At the rVV10 level, PtTeBr2 (#11) shows a mean electron mass of 0.41 electron masses. At the r2SCAN level, VRe (#221) shows a volume of 14 Å³ per atom. According to r2SCAN, Zn6HfO8 (Fm-3m) has a static permittivity of 25. According to PBEsol, Ti4S5 (#87) has a volume of 16 Å³ per atom. According to PBEsol, Cu2SiO4 (#122) ((001) biaxial strain, ε = -0.8%) has a density of states within about 0.4 eV of the Fermi level of 0.762 states/eV per atom, a spin polarisation near the Fermi level of -34.83 %, a largest spin moment on one atom of 0.531 μB, an energy relative to the unstrained cell of 0.090 meV/atom and a mean in-plane stress, positive in tension of -0.117 GPa. At the r2SCAN level, In5AlAs3Bi3 (#156) (-3% [11-20] uniaxial strain) shows a lattice constant a of 4.506 Å, a lattice constant c of 22.22 Å, a density of 6.311 g/cm³, a mean distance to the nearest neighbour of 2.663 Å, a shortest distance from In to its first shell of neighbours of 2.640 Å and a longest distance from In to its first shell of neighbours of 2.917 Å. At the ωB97X level, InSc3O6 (#148) shows a calculated smallest direct gap of 10.86 eV. At the Hartree-Fock level, Ga2SeS2 (#8) shows an energy of mixing from Ga2S3 and Ga2Se3 in the Cm structure of 5.239 meV/atom.